revPBE+D3(BJ) gives ordered AlAs₀.₅Sb₀.₅ [R3m] (remark: without LO-TO splitting) a highest Γ-point phonon frequency of 375 1/cm.